First-principles data

| compound | space group | functional | E_form [eV per atom] |
|---|---|---|---|
| barium thiocyanate | C2/c, No. 15 | r²SCAN | -0.59 |